We ran r2SCAN on monoclinic GaNaAs (No. 12) (+1.12% shear strain between [001] and [010]) and found that its lowest ω_opt(Γ) (< 0 if imaginary) is 84.68 cm^-1.

When orthorhombic Be2AsN3 (No. 36) (at 10 GPa) is calculated with r2SCAN, the lowest ω_opt(Γ) (< 0 if imaginary) is 220.7 cm^-1, the ⟨ε_∞⟩ is 4.852 and the direction-averaged n(0) is 2.203.

We ran r2SCAN on tetragonal Cu2LuLaO2Se2 (No. 99) and found that its lowest ω_opt(Γ) (< 0 if imaginary) is 48.04 cm^-1, its ⟨ε_∞⟩ is 7.304 and its direction-averaged n(0) is 2.703.

When Sr2AuO2Br (R-3m) (on the lattice of Sr2AgO2Br) is calculated with r2SCAN, the lowest ω_opt(Γ) (< 0 if imaginary) is 50.54 cm^-1, the ⟨ε_∞⟩ is 3.674, the direction-averaged n(0) is 1.917 and the extraordinary minus ordinary refractive index is -0.002.

When orthorhombic Sn7C3 (No. 44) is calculated with PBEsol, the lowest ω_opt(Γ) (< 0 if imaginary) is 18.15 cm^-1.

When SiF4 (I-43m) (at 6 GPa) is calculated with PET-OMat-S+D3(BJ) (machine-learned potential), the lowest ω_opt(Γ) (< 0 if imaginary) is 202.3 cm^-1.

When LiI (P63/mmc) is calculated with LDA, the lowest ω_opt(Γ) (< 0 if imaginary) is 27.33 cm^-1, the ⟨ε_∞⟩ is 3.648, the direction-averaged n(0) is 1.910 and the extraordinary minus ordinary refractive index is 0.140. Experiment gives LiI (Fm-3m) an electronic permittivity of 3.8 and a refractive index of 1.955 (at 589 nm, 298 K).

We ran PBEsol on InAu2Sb (R-3m) (+0.8% uniaxial strain along [1-100]) and found that its lowest ω_opt(Γ) (< 0 if imaginary) is 78.32 cm^-1.